We ran r²SCAN on zinc-blende magnesium selenide [F4̄3m] (biaxial ε∥ = +1.2%, (111) plane) (remark: without LO-TO splitting) and found that its highest phonon wavenumber at q = 0 (without LO–TO splitting) is 267 1/cm.

We ran PET-OMat-S (machine-learned potential) on AgCd₂BO₄ [I4̄2m] (remark: without LO-TO splitting) and found that its highest phonon wavenumber at q = 0 (without LO–TO splitting) is 791 1/cm.